Calculated properties

[r2SCAN with spin-orbit coupling] LiLuPtIn in F-43m: mean spin splitting at the Fermi level in r2SCAN = 90 meV
[r2SCAN with spin-orbit coupling] Ac3Pt5Si in P-62m: mean spin splitting at the Fermi level in r2SCAN = 65 meV